First-principles data

crystal & method & remark & valence offset (film less substrate) [eV] & conduction offset (film less substrate) [eV] \\
\hline
cubic BaO (100)/trigonal Sm2O2S (01-11) heterostructure & r²SCAN+rVV10 with HSE06 band edges & 4f levels left out & -0.379 & -1.09 \\
trigonal La2O3 (0001)/trigonal CaMg2N2 (0001) heterostructure & r²SCAN+rVV10 with HSE06 band edges & - & -2.75 & -0.786 \\
cubic MgAl2O4 (110)/spinel ZnCr2O4 (110) heterostructure, lattice match 2 & r²SCAN+rVV10 with HSE06 band edges & - & -1.74 & 1.28 \\
cubic BaZrO3 (100)/orthorhombic PbZrO3 (001) heterostructure & r²SCAN+rVV10 with HSE06 band edges & - & -0.600 & 0.545 \\
Fm-3m BaO(100) on I41/amd In2S3(001) & r²SCAN+rVV10 with HSE06 band edges & - & -0.936 & 0.359 \\
tetragonal Ba2PbO4 (001)/cubic BaSnO3 (100) heterostructure & r²SCAN+rVV10 with HSE06 band edges & - & 0.164 & -0.0107 \\
cubic NaCl (100)/cubic Cu3TaSe4 (110) heterostructure, lattice match 3 & r²SCAN+rVV10 with HSE06 band edges & - & -3.55 & 0.741 \\
cubic RbCl (100)/rock-salt LiH (100) heterostructure & r²SCAN+rVV10 with HSE06 band edges & - & -1.96 & 0.365 \\
cubic BaS (100)/orthorhombic GeS (100) heterostructure & r²SCAN+rVV10 with HSE06 band edges & - & -0.916 & 0.461 \\
zinc-blende ZnTe (110)/cubic Li2Se (110) heterostructure & r²SCAN+rVV10 with HSE06 band edges & - & 1.48 & -0.164 \\
cubic SrS (100)/orthorhombic SrH2 (011) heterostructure & r²SCAN+rVV10 with HSE06 band edges & - & 0.451 & -0.343 \\
cubic CuI (110)/cubic Si (110) heterostructure, lattice match 2 & r²SCAN+rVV10 with HSE06 band edges & - & -0.205 & 1.24 \\
hexagonal InN (10-10)/rhombohedral LaSb5O12 (10-11) heterostructure & r²SCAN+rVV10 with HSE06 band edges & - & 0.614 & -3.41 \\
antifluorite Li2O (111)/trigonal Pr2O3 (0001) heterostructure & r²SCAN+rVV10 with HSE06 band edges & 4f levels left out & 0.465 & 1.94 \\
cubic PbSe (110)/orthorhombic MgTe2O5 (001) heterostructure & r²SCAN+rVV10 with HSE06 band edges & - & 0.865 & -2.10 \\
cubic NaCl (100)/orthorhombic Bi2SiO5 (110) heterostructure, lattice match 3 & r²SCAN+rVV10 with HSE06 band edges & - & -1.01 & 1.93 \\